At the r2SCAN+rVV10 level, AuKCsSb (P21/m) shows a mean electron effective mass of 0.42 m_e.

According to DFT (r2SCAN), AlZr6Sb2 (P-62m) has a field gradient Vzz (Al) of -1.88 ×10²¹ V/m², a field gradient's asymmetry (Al) of 0.00, a quadrupole coupling size (Al) of 6.68 MHz, a highest NQR line (Al) of 2.00 MHz, a field gradient Vzz (Sb) of 3.91 ×10²¹ V/m² and a field gradient's asymmetry (Sb) of 0.00.

According to r2SCAN+U, SrZnCr(PO4)2 (P-1) has a shear modulus of 42.5 GPa, a Young's modulus of 110 GPa, a Poisson ratio of 0.29, a density of 4.22 g/cm³, a hydrostatic bulk modulus of 84.6 GPa and a universal anisotropy index of 0.98.

According to r2SCAN+rVV10, Ca3SrN (P21/c) has a field gradient Vzz (Sr) of 3.99 ×10²¹ V/m², a field gradient's asymmetry (Sr) of 0.50, a quadrupole coupling size (Sr) of 29.4 MHz, a highest NQR line (Sr) of 4.81 MHz, a field gradient Vzz (N) of -1.93 ×10²¹ V/m² and a field gradient's asymmetry (N) of 0.90.

According to GW (G0W0 from r2SCAN), ordered In1.5Ga0.5O3 (Cmc21) has a calculated least direct gap of 2.46 eV, a quasiparticle weight at valence top of 0.76, a quasiparticle weight at conduction bottom of 0.83, a calculated band gap with spin-orbit coupling of 2.47 eV and a calculated least direct gap with spin-orbit coupling of 2.47 eV.

At the DFT (r2SCAN) level, AlNbMn2 (Fm-3m) shows a site moments (Mn) of 3.30 μB, a site moments (Nb) of -0.99 μB and a site moments (Al) of -0.08 μB.

At the r2SCAN+U level, MnSeO4 (Cmcm) shows a net magnetic moment of 0.0 μB/atom.

According to DFT (r2SCAN), Zr4Hf2C3S3 (C2/c) has a nearest neighbours (Hf–C) of 2.29 Å, a nearest neighbours (Zr–C) of 2.32 Å and a nearest neighbours (Hf–S) of 2.67 Å.

According to DFT (r2SCAN), Al5IrCo4 (P4/mmm) has a net magnetic moment of 0.0 μB/atom.

At the DFT (r2SCAN) level, IrRhCo (Imm2) shows a resistivity times mean free path along worst axis of 7.36 ×10⁻¹⁶ Ω m² and a spin polarisation of current of -26 %.

According to DFT (r2SCAN), YO (Fddd) has a mean Bader charge (Y) of 1.53 e and a mean Bader charge (O) of -1.53 e.

According to DFT (r2SCAN), Zn3AuRh2 (P4/mmm) has a mean Bader charge (Rh) of -0.50 e, a mean Bader charge (Au) of -0.55 e and a mean Bader charge (Zn) of 0.51 e.